Calculated properties

crystal  space group  system  theory  result
Be2CO4  I-42d  -  DFT-r2SCAN  bulk elastic modulus 235 GPa
Ca2SnS4  P2/m  -  r2SCAN+rVV10  mean atomic volume 22.9 A^3/atom
SnNb2O7  Cmmm  -  r2SCAN+rVV10  magnetization M 0.00 μ_B/atom
NaHg4SbSe3  P-43m  start: HSE06  G₀W₀@HSE06 with spin-orbit coupling  G₀W₀ margin of the topological class 0.40 eV; E_inv (G0W0, negative for inverted bands) -0.71 eV; lasting inversion energy E_inv at the G_0W_0 level -0.40 eV
nickel monocarbide  R-3m  -  r2SCAN+rVV10  formation enthalpy 0.16 eV/atom
Ba2YbF6  Cmce  -  DFT-r2SCAN  formation enthalpy -4.06 eV/atom
Li2SiO3  C2/m  -  DFT-r2SCAN  bulk elastic modulus 151 GPa
Pb2PoS  R-3m  -  r2SCAN+rVV10  bulk elastic modulus 49 GPa
In2IrO6  P312  -  DFT-r2SCAN  mean atomic volume 12.2 A^3/atom
Cd4NiO5  R-3m  -  r2SCAN+U  crystal density 8.01 g/cm³
ZnSi2Bi2  P1  -  r2SCAN+rVV10  formation enthalpy 0.07 eV/atom
BaMg3O4  P4/nmm  -  DFT-r2SCAN  magnetization M 0.00 μ_B/atom